Computed values

formula & symmetry & system & method & no-phonon line energy for electron trapping by the defect in charge state 0 [eV] & E$_{rel}$ (e⁻ capture at q = 0) [eV] & avg. phonon energy (e⁻ capture at q = 0) [meV] & lower bound on the electron–phonon coupling strength (Huang–Rhys S) for electron capture at defect charge 0 & configuration-coordinate crossing-point barrier for electron capture by the 0 charge state [eV] & E$_{em}$ (radiative e⁻ capture, initial charge 0) [eV] \\
\hline
orthorhombic SrZrF$_{6}$ & Cmme, No. 67 & point defect F$_{i}$ & r2SCAN with HSE06 band edges & 5.78 & 2.16 & 42 & 52.1 & 1.51 & 3.61 \\